Computed values

HSE06 hybrid DFT gives Na2BiSbO6 (#146) a calculated band gap Eg of 1.73 eV. Stillinger-Weber (force field) predicts that Cd4S3Se (#8) (-4.5% isotropic strain within the (001) plane) has an energy difference ΔE with respect to the unstrained lattice of 42.44 meV per atom and an avg. in-plane stress (+ = tension) of -6.241 GPa. DFT (PBE) predicts that Y5Rh11Co4C4 (#123) has a lattice constant a of 4.047 Å and a c-axis length of 20.81 Å. rev-vdW-DF2 gives Cr2OSCl2 (#25) (at the lattice parameters of Cr2OSBr2) a net magnetization of 1.00 μB per atom. HSE06 hybrid DFT gives γ-Ge3N4 (#227) (ε_[110] = +1%, uniaxial) a calculated band gap Eg of 3.04 eV. HSE06@PBE predicts that a two-dimensional (2D) nanosheet of GeSSe has a calculated band gap Eg of 0.71 eV. DFT (PBE) predicts that ZnSiN2 (R-3m) (-2% biaxial strain in the (0001) plane) has a lowest optical phonon frequency at Γ (imaginary shown as negative) of 83.57 cm^-1, a direction-averaged optical dielectric constant of 6.766, an orientationally averaged refractive index in the long-wavelength limit of 2.601 and a birefringence Δn (ne − no) of 0.254. Experimentally, ZnSiN2 (Pna21) has a refractive index of 2.18 (film, at 676.4 nm, in the basal plane, TM guided mode, assumed to be n_y). PET-OMat-S (machine-learned potential) predicts that MgScGaSnN4 (#6) has a lowest optical phonon frequency at Γ (imaginary shown as negative) of 100.7 cm^-1. r2SCAN meta-GGA predicts that SnSiO4 (#109) has a lattice constant a of 6.371 Å, a c-axis length of 5.900 Å, a mass density of 5.846 g/cm3, a mean NN distance of 1.808 Å, a smallest first-neighbour distance of tin of 2.004 Å and a maximum first-shell bond length around tin of 2.049 Å. rev-vdW-DF2 predicts that a two-dimensional (2D) nanosheet of NaC12 has a WF of 3.82 eV. rev-vdW-DF2 gives MoSn2S6 (#148) (ε_[0001] = -1%, uniaxial) a lattice constant a of 6.406 Å, a c-axis length of 16.34 Å, a mass density of 4.509 g/cm3, a mean NN distance of 2.467 Å, a smallest first-neighbour distance of tin of 2.625 Å and a maximum first-shell bond length around tin of 2.625 Å. DFT (PBE) gives Ni4SiGeO8 (#216) (-3% isotropic strain within the (001) plane) a hole conductivity effective mass (directional harmonic mean) of 1.888 m_0, a largest single-site spin moment (m_max) of 1.557 μB, an energy difference ΔE with respect to the unstrained lattice of 19.42 meV per atom and an avg. in-plane stress (+ = tension) of -10.62 GPa.